{"compound": "wurtzite AlN", "space_group": "P63mc, #186", "system": "Ca–vacancy defect pair (Ca_Al–v_N), charge +1, spin 1/2, about Cs symmetry, nucleus: Al with 4 N at 1.85 to 1.91 Å, 2.94 Å from the atom with the most spin, mean of 2 alike", "method": "HSE06", "remark": "the isotropic part lacks core polarization", "²⁷Al isotropic hyperfine coupling constant [MHz]": 9.47, "²⁷Al dipolar hyperfine coupling b (A∥ = a_iso + 2b) [MHz]": 0.79}
{"compound": "alpha-Al2O3", "system": "Al-site Li (Li_Al), charge -1, spin 1/2, about C1 symmetry, nucleus: Al with 6 O at 1.86 to 2.01 Å, 2.01 Å from the atom with the most spin", "method": "HSE06", "remark": "the isotropic part lacks core polarization", "²⁷Al isotropic hyperfine coupling constant [MHz]": -11.1, "²⁷Al dipolar hyperfine coupling b (A∥ = a_iso + 2b) [MHz]": 0.92}
{"compound": "o-HfO2", "space_group": "Pca21, #29", "system": "Al–N defect pair (Al_Hf–N_O), charge +3, spin 1/2, on the O site with 3 Hf at a mean 2.10 Å, about C1 symmetry, nucleus: Al with 4 O at 1.79 to 1.89 Å, 1 N at 1.95 Å and 2 Hf at 2.89 to 2.91 Å, part of the defect, 1.95 Å from the atom with the most spin", "method": "r2SCAN on HSE06 geometries", "remark": "the electron may be partly the host's own; the isotropic part lacks core polarization", "²⁷Al isotropic hyperfine coupling constant [MHz]": 30.0, "²⁷Al dipolar hyperfine coupling b (A∥ = a_iso + 2b) [MHz]": 4.95}